DFT results

According to r²SCAN+rVV10, the band of the N-C stretch of CH3 bonded to N (mixed with the N-C stretch of CH2 bonded to C and N; skeletal bend at Hf bonded to five N; the highest in wavenumber of 3 such; one mode per cell) at the reacting site after the step N-H* + Hf(NEtMe)4 → N-Hf(NEtMe)3* + HNEtMe on (NH2 + H)/AlN(10-10) at full coverage (one NH2 atop each surface Al, one H atop each surface N) (0.9 nm² cell) (remark: noisy force constants; the product may have lower forms) has a longitudinal Cartesian force constant between the bonded atoms of 19.6 eV/Å² and a participation of the named motion in the band of 31 %.